Simulation summary

amorphous phase of In-Ga-Zn-O with 2:1:3 cation stoichiometry, Ga atom (neighbours O at 1.86, 1.90, 1.92, 2.03 and 2.05 Å; nearest metal Zn at 2.70 Å; 3.94 Å from the defect) at interstitial H (charge +1; as a hydroxyl; nearest metals Zn at 2.5 Å, In at 2.7 Å, In at 2.7 Å, In at 2.7 Å and Zn at 2.9 Å) by r2SCAN ΔSCF (remark: not checked against measurements; a learned potential made the glass; includes a lasting rearrangement of the glass; without the cell's charged background, about 0.2 eV higher per unit of positive charge) → core-level Ga 2p binding-energy shift (relative to its element's mean in the defect-free film) 0.11 eV
amorphous In2O3, O atom (bonded to 3 In; 3.07 Å from the defect) (the higher in coupling of 2 such) at an O vacancy holding one H (charge +1; as H on metal; the missing O was bonded to 4 In; nearest metals In at 1.9 Å, In at 2.2 Å, In at 2.3 Å, In at 2.5 Å and In at 3.7 Å) by r2SCAN meta-GGA (remark: such values missed their lab check; a learned potential made the glass) → quadrupole coupling C_Q of ¹⁷O 5.49 MHz, field-gradient asymmetry η 0.53